crystal; space group; case; experiment; theory; result
sodium manganese chloride Na₂Mn₅Cl₁₂; No. 6; -; -; r2SCAN+U+rVV10; "density 2.64 g cm⁻³; decomposition energy (negative if stable) 24 meV/atom"
chromium gallium germanide Cr₆GaGe; No. 200; -; -; r2SCAN; "density 7.20 g cm⁻³; cohesive energy per atom 3.43 eV per atom; N(EF) 0.48 per eV per atom"
lithium cobalt chloride LiCoCl₂; No. 166; -; -; r2SCAN+rVV10; "density 3.58 g cm⁻³; decomposition energy (negative if stable) 250 meV/atom; cohesive energy per atom 3.52 eV per atom"
magnesium chromium molybdenum oxide MgCrMoO₄; No. 74; -; -; r2SCAN+U; "density 4.99 g cm⁻³; decomposition energy (negative if stable) 12 meV/atom"
Fe₂NdSiC; No. 63; -; -; PBE; "density 7.03 g cm⁻³; decomposition energy (negative if stable) 0 meV/atom; N(EF) 0.72 per eV per atom"
tantalum cobalt phosphide TaCoP; No. 189; -; -; r2SCAN; "density 11.88 g cm⁻³; decomposition energy (negative if stable) 81 meV/atom; cohesive energy per atom 6.07 eV per atom; N(EF) 0.56 per eV per atom"
AlGd₂BC₂; No. 166; -; -; r2SCAN; "density 7.28 g cm⁻³; decomposition energy (negative if stable) 157 meV/atom; cohesive energy per atom 5.85 eV per atom; N(EF) 0.24 per eV per atom"
BeCN₂; No. 67; -; -; r2SCAN; "density 1.75 g cm⁻³; cohesive energy per atom 5.70 eV per atom"
ScIrAl; Pnma; -; -; r2SCAN; "density 8.58 g cm⁻³; decomposition energy (negative if stable) 21 meV/atom; cohesive energy per atom 5.95 eV per atom; N(EF) 0.54 per eV per atom"
platinum chromium oxide PtCrO₄; No. 109; -; -; r2SCAN; "density 8.46 g cm⁻³; decomposition energy (negative if stable) -4 meV/atom; cohesive energy per atom 4.83 eV per atom; N(EF) 0.31 per eV per atom"
Ni₂Hg₂OF₆; No. 227; -; -; r2SCAN+U; "density 7.74 g cm⁻³; decomposition energy (negative if stable) -42 meV/atom"
scandium ruthenium silicide Sc₈Ru₅Si₃; No. 221; -; -; r2SCAN; "density 5.89 g cm⁻³; cohesive energy per atom 5.49 eV per atom; N(EF) 0.49 per eV per atom"
LaOI; No. 129; -; -; r2SCAN+D4; "density 5.83 g cm⁻³; decomposition energy (negative if stable) -180 meV/atom"
intermetallic CsKBi₄; No. 186; -; -; r2SCAN; "density 7.39 g cm⁻³; cohesive energy per atom 2.10 eV per atom; N(EF) 0.473 per eV per atom"
K₂S₂O₇; No. 1; -; K2S2O7 (monoclinic, C2/c): density 2.512 g/cm³; r2SCAN; "density 2.36 g cm⁻³; cohesive energy per atom 4.29 eV per atom"
MnBa₂SiO₆; No. 26; -; -; r2SCAN+U; "density 4.93 g cm⁻³; decomposition energy (negative if stable) 69 meV/atom"
strontium thorium titanium oxide Sr₂ThTiO₆; No. 14; -; -; r2SCAN; "density 6.36 g cm⁻³; decomposition energy (negative if stable) 125 meV/atom; cohesive energy per atom 6.60 eV per atom"
intermetallic YFe₂Co₃; No. 191; -; -; r2SCAN; "density 7.39 g cm⁻³; decomposition energy (negative if stable) 38 meV/atom; cohesive energy per atom 4.74 eV per atom; N(EF) 0.46 per eV per atom"
cesium telluride Cs₂Te; No. 63; -; Cs2Te (Pnma): density 4.3 g/cm³ (pycnometric); r2SCAN; "density 3.89 g cm⁻³; decomposition energy (negative if stable) 93 meV/atom; cohesive energy per atom 2.36 eV per atom"
Nb9Se; C2/m; -; -; r2SCAN+rVV10; "density 8.52 g cm⁻³; decomposition energy (negative if stable) 50 meV/atom; cohesive energy per atom 6.51 eV per atom; N(EF) 0.90 per eV per atom"
indium molybdenum telluride InMo₃Te₃; No. 176; -; -; r2SCAN; "density 7.10 g cm⁻³; decomposition energy (negative if stable) -8 meV/atom; cohesive energy per atom 4.02 eV per atom"
Li4Zn3Pb; I-42d; -; -; r2SCAN; "density 5.62 g cm⁻³; decomposition energy (negative if stable) 12 meV/atom; cohesive energy per atom 1.96 eV per atom; N(EF) 0.21 per eV per atom"
intermetallic SmIrIn; No. 189; -; -; r2SCAN; "density 11.55 g cm⁻³; decomposition energy (negative if stable) -34 meV/atom; N(EF) 0.69 per eV per atom"
silver vanadium oxide Ag₃VO₄; No. 15; -; -; r2SCAN; "density 6.30 g cm⁻³; decomposition energy (negative if stable) -49 meV/atom; cohesive energy per atom 4.34 eV per atom"
intermetallic La₄Mn; No. 164; -; -; r2SCAN; "density 5.87 g cm⁻³; cohesive energy per atom 3.68 eV per atom; N(EF) 0.77 per eV per atom"
Sr2BiH; P4/mmm; -; -; r2SCAN; "density 5.08 g cm⁻³; decomposition energy (negative if stable) 98 meV/atom; cohesive energy per atom 2.94 eV per atom"
intermetallic ZrMn₅Zn₃Sn; No. 8; -; -; r2SCAN+rVV10; "density 7.20 g cm⁻³; decomposition energy (negative if stable) 105 meV/atom; cohesive energy per atom 3.28 eV per atom; N(EF) 0.47 per eV per atom"
defect chalcopyrite Ga₂CdTe₄; -; -; density 5.77 g/cm³ (defect chalcopyrite); r2SCAN; "density 5.51 g cm⁻³; decomposition energy (negative if stable) -19 meV/atom; cohesive energy per atom 2.73 eV per atom"
Ir₃SBr₇; No. 156; -; -; vdW-DF3-opt2; "density 7.26 g cm⁻³; decomposition energy (negative if stable) 36 meV/atom"
RbVO3; P21/m; no spin; -; r2SCAN; "density 3.27 g cm⁻³; cohesive energy per atom 5.29 eV per atom"
neptunium cobalt silicide Np₃Co₂Si₄; No. 12; -; -; r2SCAN; "density 9.68 g cm⁻³; decomposition energy (negative if stable) 15 meV/atom; cohesive energy per atom 5.16 eV per atom; N(EF) 0.55 per eV per atom"
intermetallic SmFe₄Al₈; No. 139; -; -; r2SCAN; "density 5.09 g cm⁻³; decomposition energy (negative if stable) -26 meV/atom; N(EF) 0.51 per eV per atom"